Simulation summary

amorphous SiOCN network in which 11% of the atoms are hydrogen (simulation cell Si₄₀O₄₀N₁₈C₁₀H₁₄), one Ne atom, at one cell's bottleneck, in a ring of 9 Si, 1 C, 3 N and 5 O atoms, centred 2.07 Å from the nearest atom of the undisturbed glass, closest contact Ne to H 2.28 Å; r²SCAN on r²SCAN+rVV10 geometries (remark: not checked against measurements; the glass is a bond-switching model); gas permeation barrier, taken as the maximum insertion energy along the easiest path through the glass with respect to the free gas 0.46 eV; energy barrier for diffusion along the easiest path through the glass (highest point minus lowest-energy site) 0.52 eV
densified glassy SiO₂, one HF molecule, at one cell's bottleneck, in a ring of 10 Si and 10 O atoms, centred 2.1 Å from the nearest atom of the undisturbed glass, closest contact H to O 1.61 Å; r²SCAN on r²SCAN+rVV10 geometries (remark: not checked against measurements; the glass is a bond-switching model); gas permeation barrier, taken as the maximum insertion energy along the easiest path through the glass with respect to the free gas 0.41 eV; energy barrier for diffusion along the easiest path through the glass (highest point minus lowest-energy site) 0.77 eV
hydrogenated amorphous silicon carbide (SiC:H) with 42% H (modelled as Si40C44H60), one He atom, at one cell's bottleneck, in a ring of 14 Si and 14 C atoms, centred 1.23 Å from the nearest atom of the undisturbed glass, closest contact He to H 1.78 Å; r²SCAN+rVV10 (remark: not checked against measurements; the glass is a bond-switching model); gas permeation barrier, taken as the maximum insertion energy along the easiest path through the glass with respect to the free gas 0.61 eV; energy barrier for diffusion along the easiest path through the glass (highest point minus lowest-energy site) 0.62 eV; ΔZPE (permeation barrier) 0.05 eV
a-SiCN:H (21 at.% H, Si₄₆N₃₂C₂₆H₂₈), one triplet O2 molecule, at one cell's bottleneck, in a ring of 8 Si, 4 C and 4 N atoms, centred 1.68 Å from the nearest atom of the undisturbed glass, closest contact O to H 1.87 Å; r²SCAN+rVV10 (remark: not checked against measurements; the glass is a bond-switching model; the search can miss sites where the gas takes an electron or reacts; for the intact gas, which may also react with the glass); gas permeation barrier, taken as the maximum insertion energy along the easiest path through the glass with respect to the free gas 1.14 eV; energy barrier for diffusion along the easiest path through the glass (highest point minus lowest-energy site) 1.47 eV; ΔZPE (permeation barrier) 0.04 eV
organosilicate glass (SiCOH) with CH3/Si = 2/3 (Si₂₇C₁₈O₄₅H₅₄ model), one CO molecule, at one cell's bottleneck, centred 1.91 Å from the nearest atom of the undisturbed glass, closest contact C to H 2.48 Å; r²SCAN+rVV10 (remark: not checked against measurements; the glass is a bond-switching model; the top is approximate, as no saddle converged); gas permeation barrier, taken as the maximum insertion energy along the easiest path through the glass with respect to the free gas -0.04 eV; energy barrier for diffusion along the easiest path through the glass (highest point minus lowest-energy site) 0.16 eV; ΔZPE (permeation barrier) 0.02 eV
amorphous SiBCN with 8% H (modelled as Si28B24N54C8H10), one He atom; rev-vdW-DF2 on r²SCAN+rVV10 geometries (remark: not checked against measurements; the glass is a bond-switching model); median Ea for permeation (highest transition state on the easiest route through the glass vs. the free gas, n = 5 cells) 0.31 eV; migration barrier from the lowest-energy site to the highest saddle point on the most favorable path through the glass, median across 5 simulation cells 0.37 eV
hydrogen-free silicon oxycarbide glass with 9 atomic percent carbon (simulated as Si₄₂C₁₀O₆₄), one triplet O2 molecule; r²SCAN on r²SCAN+rVV10 geometries (remark: not checked against measurements; the glass is a bond-switching model; the search can miss sites where the gas takes an electron or reacts; in some cells the barrier is only a lower bound for its path); median Ea for permeation (highest transition state on the easiest route through the glass vs. the free gas, n = 5 cells) 0.54 eV; migration barrier from the lowest-energy site to the highest saddle point on the most favorable path through the glass, median across 5 simulation cells 0.64 eV
a-SiCN:H (39 at.% H, Si₃₆N₂₂C₂₈H₅₄), one NO molecule, at one cell's bottleneck, in a ring of 13 Si, 10 C and 3 N atoms, centred 1.89 Å from the nearest atom of the undisturbed glass, closest contact N to H 2.14 Å; r²SCAN on r²SCAN+rVV10 geometries (remark: not checked against measurements; the glass is a bond-switching model; the search can miss sites where the gas takes an electron or reacts); gas permeation barrier, taken as the maximum insertion energy along the easiest path through the glass with respect to the free gas 0.48 eV; energy barrier for diffusion along the easiest path through the glass (highest point minus lowest-energy site) 0.61 eV
amorphous SiN:H network in which H makes up 20% of the atoms (Si₄₄N₆₂H₂₆ cell), one H2 molecule, at one cell's bottleneck, in a ring of 8 Si and 8 N atoms, centred 1.86 Å from the nearest atom of the undisturbed glass, closest contact H to N 1.91 Å; r²SCAN on r²SCAN+rVV10 geometries (remark: not checked against measurements; the glass is a bond-switching model); gas permeation barrier, taken as the maximum insertion energy along the easiest path through the glass with respect to the free gas 1.02 eV; energy barrier for diffusion along the easiest path through the glass (highest point minus lowest-energy site) 0.90 eV
GeS₂ in the amorphous state, one He atom, at one cell's bottleneck, centred 2.71 Å from the nearest atom of the undisturbed glass, closest contact He to S 2.75 Å; PBE0-D3(BJ) on r²SCAN+rVV10 geometries (remark: not checked against measurements; a learned potential made the glass); gas permeation barrier, taken as the maximum insertion energy along the easiest path through the glass with respect to the free gas 0.10 eV; energy barrier for diffusion along the easiest path through the glass (highest point minus lowest-energy site) 0.14 eV
fluorosilicate glass (SiOF) with 7% F (modelled as Si36F8O68), one Ne atom, at one cell's bottleneck, in a ring of 8 Si and 8 O atoms, centred 1.78 Å from the nearest atom of the undisturbed glass, closest contact Ne to F 2.37 Å; r²SCAN on r²SCAN+rVV10 geometries (remark: not checked against measurements; the glass is a bond-switching model; the top is approximate, as no saddle converged); gas permeation barrier, taken as the maximum insertion energy along the easiest path through the glass with respect to the free gas 0.43 eV; energy barrier for diffusion along the easiest path through the glass (highest point minus lowest-energy site) 0.50 eV
Si₄O₅N₂ in the amorphous state, one CH4 molecule, at one cell's bottleneck, in a ring of 6 Si, 1 N and 5 O atoms, centred 2.07 Å from the nearest atom of the undisturbed glass, closest contact H to O 1.82 Å; PBE0-D3(BJ) on r²SCAN+rVV10 geometries (remark: not checked against measurements; a learned potential made the glass); gas permeation barrier, taken as the maximum insertion energy along the easiest path through the glass with respect to the free gas 3.20 eV; energy barrier for diffusion along the easiest path through the glass (highest point minus lowest-energy site) 3.21 eV
sp²-bonded a-BN, one NH3 molecule; rev-vdW-DF2 on r²SCAN+rVV10 geometries (remark: not checked against measurements; the glass is a bond-switching model; for the intact gas, which may also react with the glass; in some cells a lower path may be missing, or the barrier is only a lower bound for its path, or one of the path's saddles is unconfirmed, so the barrier may be too low); median Ea for permeation (highest transition state on the easiest route through the glass vs. the free gas, n = 5 cells) 2.34 eV
Si₃₀C₁₀O₅₅H₃₀ supercell representing OSG (SiCOH) with 1 terminal methyl per 3 Si, one CO molecule, at one cell's bottleneck, in a ring of 12 Si and 12 O atoms, centred 1.68 Å from the nearest atom of the undisturbed glass, closest contact O to H 2.33 Å; r²SCAN on r²SCAN+rVV10 geometries (remark: not checked against measurements; the glass is a bond-switching model); gas permeation barrier, taken as the maximum insertion energy along the easiest path through the glass with respect to the free gas 0.51 eV; energy barrier for diffusion along the easiest path through the glass (highest point minus lowest-energy site) 0.58 eV
borophosphosilicate glass with three B and two P to 14 Si (modelled as Si28B6P4O75), one Kr atom, at one cell's bottleneck, in a ring of 7 Si, 1 B, 3 P and 11 O atoms, centred 2.3 Å from the nearest atom of the undisturbed glass, closest contact Kr to O 2.76 Å; PBE0-D3(BJ) on r²SCAN+rVV10 geometries (remark: not checked against measurements; the glass is a bond-switching model); gas permeation barrier, taken as the maximum insertion energy along the easiest path through the glass with respect to the free gas 1.09 eV; energy barrier for diffusion along the easiest path through the glass (highest point minus lowest-energy site) 1.29 eV
amorphous TiO2, one Ar atom; r²SCAN on r²SCAN+rVV10 geometries (remark: not checked against measurements; a learned potential made the glass; in some cells the gas only turns or shifts at the saddle, or the barrier is only a lower bound for its path, or a lower path may be missing, or what the saddle joins is unconfirmed, or the top is approximate, as no saddle converged); median Ea for permeation (highest transition state on the easiest route through the glass vs. the free gas, n = 5 cells) 4.34 eV; migration barrier from the lowest-energy site to the highest saddle point on the most favorable path through the glass, median across 5 simulation cells 3.25 eV
methylated silica glass (SiCOH) with equal numbers of methyl groups and Si atoms (simulation cell Si₂₂C₂₂O₃₃H₆₆), one He atom, at one cell's bottleneck, centred 1.73 Å from the nearest atom of the undisturbed glass, closest contact He to H 2.23 Å; PBE0-D3(BJ) on r²SCAN+rVV10 geometries (remark: not checked against measurements; the glass is a bond-switching model); gas permeation barrier, taken as the maximum insertion energy along the easiest path through the glass with respect to the free gas 0.04 eV; energy barrier for diffusion along the easiest path through the glass (highest point minus lowest-energy site) 0.08 eV
hydrogenated amorphous carbon (a-C:H) with 36% H (modelled as C96H54), one NH3 molecule, at one cell's bottleneck, in a ring of 27 C atoms, centred 1.45 Å from the nearest atom of the undisturbed glass, closest contact H to H 1.68 Å; PBE0-D3(BJ) on r²SCAN+rVV10 geometries (remark: not checked against measurements; the glass is a bond-switching model; for the intact gas, which may also react with the glass); gas permeation barrier, taken as the maximum insertion energy along the easiest path through the glass with respect to the free gas 1.51 eV; energy barrier for diffusion along the easiest path through the glass (highest point minus lowest-energy site) 1.59 eV
amorphous SiO₂ with one OH group per six Si atoms (Si₃₆O₇₅H₆ model), one He atom, at one cell's bottleneck, in a ring of 9 Si and 9 O atoms, centred 2.05 Å from the nearest atom of the undisturbed glass, closest contact He to O 2.33 Å; PBE0-D3(BJ) on r²SCAN+rVV10 geometries (remark: not checked against measurements; the glass is a bond-switching model); gas permeation barrier, taken as the maximum insertion energy along the easiest path through the glass with respect to the free gas 0.28 eV; energy barrier for diffusion along the easiest path through the glass (highest point minus lowest-energy site) 0.33 eV
HfO₂ in the amorphous state, one H2 molecule; PBE0-D3(BJ) on r²SCAN+rVV10 geometries (remark: not checked against measurements; a learned potential made the glass; for the intact gas, which may also react with the glass; in some cells the gas reacts beyond the saddle, or a lower path may be missing); median Ea for permeation (highest transition state on the easiest route through the glass vs. the free gas, n = 5 cells) 1.82 eV; migration barrier from the lowest-energy site to the highest saddle point on the most favorable path through the glass, median across 5 simulation cells 1.76 eV
bridged organosilica glass (SiCOH) with 25% CH₂ and 75% O bridges (simulated as Si₃₂C₁₆O₄₈H₃₂), one triplet O2 molecule, at one cell's bottleneck, in a ring of 8 Si, 2 C and 6 O atoms, centred 1.67 Å from the nearest atom of the undisturbed glass, closest contact O to H 2.32 Å; rev-vdW-DF2 on r²SCAN+rVV10 geometries (remark: not checked against measurements; the glass is a bond-switching model; the search can miss sites where the gas takes an electron or reacts); gas permeation barrier, taken as the maximum insertion energy along the easiest path through the glass with respect to the free gas 0.55 eV; energy barrier for diffusion along the easiest path through the glass (highest point minus lowest-energy site) 0.81 eV
a-Si:H with 10 at.% H (H₁₂Si₁₀₈ model), one CH4 molecule, at one cell's bottleneck, in a ring of 9 Si atoms, centred 1.64 Å from the nearest atom of the undisturbed glass, closest contact H to H 1.96 Å; rev-vdW-DF2 on r²SCAN+rVV10 geometries (remark: not checked against measurements; a learned potential made the glass; bonds of the glass change; a lower path may be missing); gas permeation barrier, taken as the maximum insertion energy along the easiest path through the glass with respect to the free gas 5.40 eV; energy barrier for diffusion along the easiest path through the glass (highest point minus lowest-energy site) 5.33 eV
Al₂O₃ in the amorphous state, one H2O molecule, at one cell's bottleneck, centred 1.7 Å from the nearest atom of the undisturbed glass, closest contact H to O 1.87 Å; r²SCAN on r²SCAN+rVV10 geometries (remark: not checked against measurements; a learned potential made the glass; for the intact gas, which may also react with the glass; the gas reacts beyond the saddle; a lower path may be missing); gas permeation barrier, taken as the maximum insertion energy along the easiest path through the glass with respect to the free gas 2.24 eV; energy barrier for diffusion along the easiest path through the glass (highest point minus lowest-energy site) 3.21 eV
HfSiO₄ in the amorphous state, one Ar atom, at one cell's bottleneck, in a ring of 4 Hf, 2 Si and 6 O atoms, centred 2.01 Å from the nearest atom of the undisturbed glass, closest contact Ar to O 2.61 Å; r²SCAN on r²SCAN+rVV10 geometries (remark: not checked against measurements; a learned potential made the glass; the top is approximate, as no saddle converged); gas permeation barrier, taken as the maximum insertion energy along the easiest path through the glass with respect to the free gas 1.72 eV; energy barrier for diffusion along the easiest path through the glass (highest point minus lowest-energy site) 1.84 eV